DFT results

With mBEEF, we obtain for neutral antisite chromium on the phosphorus sublattice (Cr(P)) (site 1 of 3) in CrIr3La2P4 in P-4m2, #115 (pure-element reservoirs, 30-atom supercell) (remark: not the ground state; doubtful: it includes the strain energy of another functional's geometry) a defect formation energy of 2.1 eV.

With SOGGA11, we obtain for neutral antisite nickel on the silicon sublattice (Ni(Si)) in dinickel silicide in Pmmn, #59 (36-atom supercell, Si-rich conditions) (remark: doubtful: it includes the strain energy of another functional's geometry) a defect formation energy of 2.2 eV.